According to r2SCAN+rVV10, Rb3ScNp2Te6 (space group C2/m) has a heat of formation of -1.4 eV atom⁻¹. According to r2SCAN, orthorhombic intermetallic Sr3Pd2Cu (space group Pnma) has a heat of formation of -0.4 eV atom⁻¹. At the r2SCAN level, trigonal lead magnesium mercury fluoride (PbMgHgF6) (space group P-31c) shows a heat of formation of -2.6 eV atom⁻¹. At the r2SCAN level, CaPdZn11 (space group C2/m) shows a heat of formation of -0.2 eV atom⁻¹. According to r2SCAN+rVV10, rhombohedral rubidium cerium plutonium sulfide (Rb3Ce3PuS8) (space group R-3m) has a heat of formation of -2.1 eV atom⁻¹. At the r2SCAN+rVV10 level, tetragonal intermetallic Mg2RhBi2 (space group I41/amd) shows a heat of formation of -0.2 eV atom⁻¹. According to r2SCAN, tetragonal intermetallic CuAu5Zn4 (space group P4/mmm) has a heat of formation of -0.2 eV atom⁻¹. At the r2SCAN+rVV10 level, orthorhombic lanthanum scandium telluride (La3ScTe4) (space group Cmmm) shows a heat of formation of -1.7 eV atom⁻¹. According to r2SCAN, hexagonal manganese gallium tin carbide (Mn4GaSnC2) (space group P-6m2) has a heat of formation of 0.0 eV atom⁻¹. According to r2SCAN, monoclinic intermetallic CaY2Co (space group C2/m) has a heat of formation of 0.0 eV atom⁻¹. At the r2SCAN+U+rVV10 level, monoclinic manganese iridium bromide (Mn2IrBr8) (space group C2/m) shows a heat of formation of -0.8 eV atom⁻¹. According to r2SCAN, monoclinic CrFO4Tl (space group C2/m) has a heat of formation of -1.5 eV atom⁻¹. At the r2SCAN+U level, Na3Ni3IO8 (space group R-3m) shows a heat of formation of -1.3 eV atom⁻¹. At the r2SCAN level, tetragonal Al2Mn2Rh2TaTi (space group P-4m2) shows a heat of formation of -0.6 eV atom⁻¹. According to r2SCAN, hexagonal silver copper fluoride (Ag5Cu3F12) (space group P-62m) has a heat of formation of -1.5 eV atom⁻¹. According to r2SCAN, rhombohedral intermetallic Y2Sc (space group R3m) has a heat of formation of 0.1 eV atom⁻¹.